{"compound": "YSc4AlN6", "space_group": "#6", "system": "neutral missing N atom (next to 6 Sc), 24-atom cell, chemical potentials of the pure elements", "method": "r2SCAN", "E_form [eV]": 4.27}
{"compound": "InGa2As3", "space_group": "#115", "system": "neutral Ga self-interstitial, 24-atom cell, chemical potentials of the pure elements", "method": "PET-OMat-S (machine-learned potential)", "E_form [eV]": 1.83}
{"compound": "CaAg2Ga2", "space_group": "P4/nmm", "system": "neutral Ga vacancy (4-fold site), 30-atom cell, from the pure elements", "method": "r²SCAN+SOC", "remark": "doubtful: it includes the strain energy of another functional's geometry", "E_form [eV]": 0.92}
{"compound": "ZnInGaSe3Te", "space_group": "#1", "system": "neutral Te on the Se site (site 3 of 3), 35-atom cell, chemical potentials of the pure elements", "method": "PET-OMAD-S (machine-learned potential)", "E_form [eV]": 0.53}
{"compound": "Ga6Ge5", "space_group": "#167", "system": "neutral missing Ge atom (6-fold site), 44-site supercell, μ_Ga at the Ga-rich limit", "method": "GAM", "remark": "doubtful: it includes the strain energy of another functional's geometry", "E_form [eV]": 1.03}
{"compound": "Sn6GeSi9", "space_group": "#8", "system": "neutral missing Sn atom (site 1 of 6), 48-atom cell, chemical potentials of the pure elements", "method": "PET-OMat-S (machine-learned potential)", "remark": "doubtful: a label or description may not fit the structure that was computed", "E_form [eV]": 2.12}
{"compound": "Y3ScIn4", "space_group": "#123", "system": "neutral missing Y atom (14-fold site), 32-atom cell, chemical potentials of the pure elements", "method": "MACE-MPA-0 (machine-learned potential)", "E_form [eV]": 1.46}
{"compound": "Ti5N2", "space_group": "#2", "system": "neutral missing Ti atom (site 2 of 3), 28-site supercell, μ_N at the N-rich limit", "method": "LDA", "remark": "doubtful: it includes the strain energy of another functional's geometry", "E_form [eV]": 1.95}
{"compound": "SrFe2PAs", "space_group": "I4mm", "system": "neutral Sr vacancy, 25-atom cell, from the pure elements", "method": "PET-OMat-S (machine-learned potential)", "E_form [eV]": 2.61}
{"compound": "KLaFe2O6", "space_group": "P4/mmm", "system": "neutral La-on-K antisite, 40-atom cell, from the pure elements", "method": "PBEsol", "E_form [eV]": -6.09}
{"compound": "Ca4MgAg", "space_group": "#123", "system": "neutral Mg on the Ca site (4-fold site), 24-atom cell, chemical potentials of the pure elements", "method": "r²SCAN+SOC", "remark": "doubtful: it includes the strain energy of another functional's geometry", "E_form [eV]": 0.17}
{"compound": "GaAl2N2As", "space_group": "#1", "system": "neutral Al on the As site (site 2 of 2), 24-atom cell, chemical potentials of the pure elements", "method": "r2SCAN", "E_form [eV]": 3.23}